| formula | functional | remark | reaction enthalpy for bond cleavage at 298 K [kJ/mol] |
|---|---|---|---|
| gas-phase reaction GaMe2(OSiH3) → GaMe(OSiH3) + Me | CCSD(T)//PBE0-D3(BJ) | not checked against measurements | 316.9 |